second intermediate in Hf–O bond cleavage of Hf(OH)$_3$-OHf(OH)$_3$ (HfO$_2$ cluster model) by H$_3$PO$_4$ in water, 4 further explicit waters, etchant at 1 mol/L, a path on which the metal first binds the new group; at this point: with the bond whole and a new group other than water on the metal
functional: ωB97M-V/SMD//B3LYP-D4
Hf-O Wiberg bond order (bond to the leaving group): 0.25
intrinsic atomic orbital charge on the central Hf: 1.73 e
intrinsic atomic orbital charge on the leaving O: -0.68 e

first transition state in the aqueous cleavage of the Hf-O bond of HfF3-OSi(OH)3 (a cluster model of a silicate of Hf) by HF, 3 further explicit waters, etchant at 1 mol/L, a path on which the metal first binds the new group; at this point: Hf-F forms and H transfer
functional: ωB97M-V/SMD//B3LYP-D4
Hf-O Wiberg bond order (bond to the leaving group): 0.68
intrinsic atomic orbital charge on the central Hf: 1.86 e
intrinsic atomic orbital charge on the leaving O: -0.98 e
Hf-F Wiberg bond order (forming bond): 0.11

the intermediate in the aqueous cleavage of the Hf-O bond of Hf(OH)3-OHf(OH)3 (a cluster model of HfO2) by H2PO4⁻, 3 further explicit waters, etchant at 1 mol/L, a path on which the metal first binds the new group; at this point: with the bond whole and a new group other than water on the metal
functional: ωB97M-V/SMD//B3LYP-D4
Hf-O Wiberg bond order (bond to the leaving group): 0.43
intrinsic atomic orbital charge on the central Hf: 1.70 e
intrinsic atomic orbital charge on the leaving O: -0.81 e